{"formula": "bare W(110)", "case": "MoCl5 adsorbed on a full inhibitor layer of (dimethylamino)trimethylsilane (bound by SiMe3(NMe2) → SiC5H14N* + ½ H2; 2.0 per nm²), less one molecule per cell,, 1.48 nm² cell", "xc": "transition-state theory on optB88-vdW//r²SCAN+rVV10", "remark": "not checked against measurements; with estimated vibrations", "activation energy for molecular desorption from the Arrhenius equation at 400 °C [eV]": 6.69, "log10[k_des,mol (s⁻¹)] at 250 °C": -45.8, "log10[k_des,mol (s⁻¹)] at 400 °C": -31.4, "log10[k_des,mol (s⁻¹)] at 550 °C": -22.3}
{"formula": "Cu substituting for Al at the Σ3 (112)[1-10] symmetric tilt grain boundary in CsCl-type RuAl", "case": "substituting on the most compressed Al site, one solute atom per 0.87 nm²", "xc": "r2SCAN", "remark": "not checked against measurements; a lower, rearranged form isn't counted; the host has moments that may be an artifact", "segregation energy relative to a substitutional site in bulk RuAl (negative = favorable segregation) [eV]": -0.13}
{"formula": "PtSi", "sg": "Pnma, No. 62", "case": "randomly distributed Si vacancies, 24% of Si sites, equivalent to 12.0 per 100 total lattice sites", "xc": "PBEsol", "remark": "the perfect host distorts too; part may come from the host's own distortion; a cell changed shape, which a film might not allow", "root-mean-square displacement of atoms from their ideal lattice positions [angstrom]": 0.21, "largest principal strain against the perfect crystal at equal volume (in any cell, uncertain by up to 2 points) [%]": 5.9}
{"formula": "gaseous HBr", "case": "name: hydrogen bromide", "xc": "ωB97M-V//ωB97X-D3(BJ)", "remark": "the ion is at best metastable", "contribution of bromine 4p atomic orbitals to the molecular orbital holding the excess electron in the dissociated anion [%]": 58, "contribution of hydrogen 1s atomic orbitals to the molecular orbital holding the excess electron in the dissociated anion [%]": 36, "fraction of the fragmented anion's excess-electron orbital lying outside the occupied free-atom shells [%]": 5, "RMS radius of the excess-electron orbital in the fragmented anion [angstrom]": 1.9}
{"formula": "model ruthenium native oxide, disordered RuO2 on Ru(0001), OH density 3.8 per nm²", "case": "reaction O-[C3H9Si]* + Hf(NMe2)4 → O-Hf(NMe2)3* + [C3H9Si]NMe2 (Hf(NMe2)4 = tetrakis(dimethylamido)hafnium) at a full inhibitor layer of (dimethylamino)trimethylsilane (bound by SiMe3(NMe2) + H* → SiC3H9* + C2H7N; 2.5 per nm²), less one molecule per cell,, 1.57 nm² periodic slab model", "xc": "r²SCAN+rVV10", "remark": "not checked against measurements; its electronic state is in doubt; one patch of a glass that a learned potential made; other bonds change too", "ΔEr for non-interacting reactants going to non-interacting products [eV]": -1.18}
{"formula": "intermediate in the aqueous cleavage of the Si-N bond of Si(NH2)3-NH2 (a cluster model of silicon nitride) by HF", "case": "3 further explicit waters, etchant at 1 mol/L, associative path; at this point: adduct", "xc": "B3LYP-D4/C-PCM", "internuclear distance of the scissile Si–N bond to the leaving group [angstrom]": 2.032, "interatomic distance between Si and F in the new bond [angstrom]": 1.710, "angle of the new bond relative to the bond to the leaving group [degrees]": 178}
{"formula": "OH adsorbed on Ni/Si-terminated NiSi(010) (axes b < a < c)", "xc": "RPBE//rev-vdW-DF2", "remark": "the same calculation in rev-vdW-DF2 missed its lab check", "formation energy relative to H2O(g) and H2(g) [eV]": -0.84}
{"formula": "gaseous CFCl2Br", "case": "name: bromodichlorofluoromethane", "xc": "ωB97X-D3(BJ)", "∠Cl–C–F [degrees]": 109}
{"formula": "reaction cyclo[CH2CH2CH2CHCHCH]* → chd* + H* on N/Ti-terminated TiN(100)", "case": "chd: 1,3-cyclohexadiene", "xc": "rev-vdW-DF2", "d(C–H) at the transition state for the bond being cleaved [angstrom]": 1.93, "ν‡ (magnitude of the imaginary frequency, fixed slab) [1/cm]": 428, "total net Bader charge of the adsorbed species in the TS geometry [e]": -0.56, "ΔZPE‡ (forward) [eV]": -0.15}
{"formula": "β-Si3N4(0001) functionalized with NH2 at 6.0/nm² and NH at 6.0/nm²", "case": "band of the symmetric N-H stretch of weakly hydrogen-bonded NH2 bonded to Si (4 modes per cell) at the reacting site after the step N-H* + MoF6 → N-MoF5* + HF, slab model with a cell area of 1.5 nm²", "xc": "r²SCAN+rVV10", "remark": "not checked against measurements; the product may have lower forms", "absolute IR intensity A per cell (E-field perpendicular to the surface) [km/mol]": 29}
{"formula": "isolated system of one neutral argon atom and one neutral niobium atom", "case": "energetically lowest electronic state obtained", "xc": "scalar-relativistic r²SCAN", "relative energy E_rel of the second-lowest vs. the lowest electronic configuration found at 0.7 Å [eV]": 0.15, "relative energy E_rel of the second-lowest vs. the lowest electronic configuration found at 0.8 Å [eV]": 0.40, "relative energy E_rel of the second-lowest vs. the lowest electronic configuration found at 0.9 Å [eV]": 0.43, "relative energy E_rel of the second-lowest vs. the lowest electronic configuration found at 1 Å [eV]": 0.08, "relative energy E_rel of the second-lowest vs. the lowest electronic configuration found at 1.1 Å [eV]": 0.03, "relative energy E_rel of the second-lowest vs. the lowest electronic configuration found at 1.2 Å [eV]": 0.22}
{"formula": "monoclinic HfO2(010) between Pt(111) electrodes", "case": "model's 48 Pt atoms bonded to twelve Pt in the electrode in a stack", "xc": "PBEsol on r²SCAN geometries", "remark": "atoms' shifts narrowly missed their lab check; one small model of the interface", "mean initial-state Pt 4f binding energy shift relative to the electrode-interior average [eV]": -0.03, "minimum Pt 4f initial-state CLS with respect to the average line position in the electrode interior [eV]": -0.14, "maximum initial-state Pt 4f core-level shift relative to the mean line inside the electrode [eV]": 0.08}
{"formula": "polar orthorhombic (Pca21) Hf0.5Zr0.5O2", "case": "(101) film, +2% biaxial strain, one Hf16Zr16O64 SQS", "xc": "HSE06 on r²SCAN+rVV10 geometries", "remark": "not checked against measurements", "calculated band gap [eV]": 5.63}
{"formula": "α-cristobalite SiO2(101) with 4.9 single silanols per nm²", "case": "band of the rock of CH2 bonded to C and N (mixed with the rock of CH3 bonded to C; rock of CH3 bonded to N; the higher in wavenumber of 2 such; one mode per cell) at the reacting site after the step O-H* + Hf(NEtMe)4 → O-Hf(NEtMe)3* + HNEtMe, 1.6 nm² cell", "xc": "rev-vdW-DF2", "remark": "not checked against measurements; the product may have lower forms", "absolute IR intensity A per cell (E-field perpendicular to the surface) [km/mol]": 0.5}
{"formula": "gas-phase dissociation AlH(NEtMe2) → Al(NEtMe2) + H", "xc": "ωB97M-V//ωB97X-D3(BJ)", "remark": "not checked against measurements", "energy required to break the bond at T = 0 K [eV]": 3.22}
{"formula": "Ru2Al3", "sg": "I4/mmm, No. 139", "case": "C substituting for Al in an off-center position, Al 2a site", "xc": "RPBE + defect scattering theory", "remark": "not checked against measurements", "direction-averaged residual resistivity per atomic percent in the dilute limit [μΩ cm per at.%]": 33.3}
{"formula": "one bismuth atom on free-standing graphene with a double vacancy whose 4 edge atoms are replaced by nitrogen", "case": "TS for passing through the sheet", "xc": "r²SCAN+rVV10", "absolute out-of-plane displacement from the sheet mid-plane [angstrom]": 0.00, "Bi Bader charge [e]": 1.30, "Hirshfeld spin moment of Bi [μ_B]": 0.72, "N↑ − N↓ [μ_B]": 1, "shortest Bi–N interatomic distance [angstrom]": 2.21, "energy required to deform the sheet [eV]": 2.62}
{"formula": "bare HfO2(-111) in the monoclinic phase", "case": "reaction HfCp(NMe2)3 → Hf(C5H5)(NMe2)2* + NMe2* (dissociative adsorption), 1.31 nm² simulation cell", "xc": "r²SCAN+rVV10", "product-state bond length of the newly formed Hf–O bond [angstrom]": 2.06, "product-state bond length of the newly formed N–Hf bond [angstrom]": 2.10}
{"formula": "ThCr2Si2-type YIr2Si2", "case": "J ∥ [010] on (100), single crystal, Fuchs-Sondheimer-type diffuse surfaces with p = 0", "xc": "r²SCAN + a Boltzmann size-effect model", "remark": "not checked against measurements; its bulk resistivity comes from a calculation that missed its lab check", "line resistivity at 295 K (5 nm CD, aspect ratio 1) [micro-ohm cm]": 74.6, "line resistivity at 295 K (10 nm CD, aspect ratio 1) [micro-ohm cm]": 49.9, "line resistivity at 295 K (20 nm CD, aspect ratio 1) [micro-ohm cm]": 37.1}
{"formula": "gaseous SiF3(NCO)", "case": "name: trifluoro(isocyanato)silane", "xc": "binary-encounter-Bethe (BEB) theory on Hartree-Fock orbitals with an ωB97M-V threshold", "remark": "not checked against measurements", "electron-impact ionisation rate coefficient for Maxwellian electrons at kT = 2 eV [m³/s]": 2.9e-17, "electron-impact ionisation rate coefficient for Maxwellian electrons at kT = 3 eV [m³/s]": 3.9e-16, "electron-impact ionisation rate coefficient for Maxwellian electrons at kT = 5 eV [m³/s]": 4.1e-15, "electron-impact ionisation rate coefficient for Maxwellian electrons at kT = 10 eV [m³/s]": 3.3e-14}
{"formula": "amorphous Al2O3 with a surface OH density of 7.2 nm⁻²", "case": "surface Al atom (bonded to 5 O, and to O of the adsorbate; 1.8 Å below the adsorbate-free surface's top heavy atom) beside intact adsorbed Hf(OMe)4, adsorbed at a surface density of 0.90 × 10¹⁴ per cm²", "xc": "r²SCAN on r²SCAN+rVV10 geometries", "remark": "one small patch, and a learned potential made the glass; the surface is metastable, as it has a lower form; partly dissociated, with a bond stretched by over 18%; a bond of the surface opens", "Bader charge on Al in the ground state [e]": 2.51, "Q_Bader of Al (final state, incl. core-hole charge) [e]": 2.95}
{"formula": "β-ZrF4(100)", "case": "reaction Zr* + 4 F* + Ga(NMe2)3(g) → Zr vacancy + ZrF3(NMe2)(g) + GaF(NMe2)2(g) at a top Zr atom (originally bonded to 6 F), 1.54 nm² cell", "xc": "HSE06-D3(BJ)//r²SCAN+rVV10", "remark": "r2SCAN+rVV10 missed its lab check on which materials etch", "overall reaction energy, normalized per atom removed [eV]": 3.48}
{"formula": "BiReO4", "sg": "Cmcm, No. 63", "case": "relaxed using the r2SCAN functional, a the shortest axis and b the longest", "xc": "HSE06", "Sharvin conductance per unit area through the (111) plane [×10¹⁵ S/m²]": 0.438}
{"formula": "diamond cubic Si", "sg": "Fd-3m, No. 227", "case": "(Au_{Si} + F_{i}) complex, total spin moment of 2 μB in the 0 charge state and 1 μB in the -1 charge state", "xc": "r²SCAN + one-dimensional multiphonon theory with HSE06 coupling", "remark": "it has rearranged away from the named sites; the spin is unsure; a lower electronic state was found; one vibration describes it poorly; such values missed their lab check badly, and real capture can be far faster", "direct multiphonon-emission cross section for conduction-band electron capture at 300 K, q = 0 [cm²]": 2.4e-14}
{"formula": "gaseous WF5(OH)", "case": "name: pentafluoro(hydroxo)tungsten", "xc": "ωB97M-V//ωB97X-D3(BJ)", "energy change of the cation on relaxation from the neutral geometry [eV]": -1.86, "energy change of the anion on relaxation from the neutral geometry [eV]": -0.72}
{"formula": "amorphous InGaZnO4 of low density (5.53 g/cm³)", "case": "O atom (bonded to 1 In, 1 Ga and 2 Zn; 3.87 Å from the defect) at interstitial H (charge -1; as H on metal; nearest metals Zn at 1.8 Å, In at 1.9 Å, Zn at 2.5 Å, Ga at 2.8 Å and In at 3.1 Å)", "xc": "HSE06 on r²SCAN geometries", "remark": "such values missed their lab check; a learned potential made the glass; usually not the lowest form at this charge", "oxygen-17 quadrupolar coupling C_Q [MHz]": 2.75}
{"formula": "clean In0.25Ga0.75N(10-10) surface", "case": "reaction NH3(g) → NH2* + H* (dissociative adsorption; NH2 goes to the Ga atom and H to the N atom) at two bonded surface atoms (bare Ga and bare N), 1.39 nm² simulation cell", "xc": "transition-state theory on ωB97M-V//r²SCAN+rVV10", "remark": "r2SCAN+rVV10 missed its lab check on barriers; one random arrangement of the alloy", "log10 k_ads→TS (k in s⁻¹) at 700 °C": 8.9, "log10 k_ads→TS (k in s⁻¹) at 900 °C": 9.7, "log10 k_ads→TS (k in s⁻¹) at 1100 °C": 10.2}
{"formula": "gas-phase reaction RhCp(C4H6) → RhCp + butadiene", "case": "C4H6: butadiene", "xc": "PBE0-D3(BJ)", "min. d(Rh-C) to the dissociating ligand, reactant structure [angstrom]": 2.091, "r_max(Rh–C), leaving ligand, reactant [angstrom]": 2.121, "total Wiberg-Mayer bond order to the leaving ligand": 1.88, "q_Bader(leaving ligand) in the reactant [e]": -0.25, "electronic dissociation energy to unrelaxed fragments [kJ mol⁻¹]": 517}
{"formula": "aqueous reaction HF + [Si(OH)3(OGa(OH)3)]⁻ → Si(OH)4 + [GaF(OH)3]⁻", "case": "undissociated solutes at 1 mol L⁻¹ in pure water, no explicit solvent molecules", "xc": "ωB97M-V/SMD//B3LYP-D4", "remark": "checked against only a few measurements; the continuum hydrates HF too weakly; continuum solvation is poor at so high a charge", "ΔG of reaction (25 °C) [kJ mol⁻¹]": -33.8, "electronic energy of reaction [kJ mol⁻¹]": -15.7}
{"formula": "transformation of HCl plus In(OH)2(SbH2)(H2O) into InCl(OH)2(H2O) plus SbH3 under aqueous conditions", "case": "undissociated solutes at 1 mol L⁻¹ in pure water, no explicit solvent molecules", "xc": "LC-ωPBE-D3(BJ)/SMD//B3LYP-D4", "remark": "checked against only a few measurements", "ΔG of reaction (25 °C) [kJ mol⁻¹]": -38.3}
{"formula": "amorphous In-Ga oxide (In:Ga = 1:5)", "case": "In atom (neighbours O at 2.11, 2.16, 2.18, 2.20, 2.33 and 2.40 Å; nearest metal Ga at 3.17 Å; 6.76 Å from the defect) at an O vacancy holding one H (charge 0; as H on metal; the missing O was bonded to 3 Ga; nearest metals Ga at 1.8 Å, Ga at 2.1 Å, Ga at 2.3 Å, Ga at 3.2 Å and Ga at 3.3 Å)", "xc": "LAK on r²SCAN geometries", "remark": "not checked against measurements; a learned potential made the glass; it may ionize in a larger cell; the isotropic part lacks core polarization; this form is never the stable one in HSE06", "a_iso(¹¹⁵In) [MHz]": 23.9, "principal ¹¹⁵In hyperfine coupling constant of least magnitude [MHz]": 23.6, "¹¹⁵In HFCC (intermediate-magnitude principal component) [MHz]": 23.9, "largest-magnitude principal value of the ¹¹⁵In hyperfine tensor [MHz]": 24.2}
{"formula": "gaseous InBr", "xc": "PBE0-D3(BJ)", "molecular dipole [D]": 3.50, "orbital energy of the HOMO [eV]": -7.09, "calculated HOMO–LUMO gap [eV]": 5.20, "ZPE [kJ mol⁻¹]": 1.3, "S⦵(298 K) [J/(mol K)]": 260, "calculated harmonic wavenumber of the strongest IR absorption band [1/cm]": 217}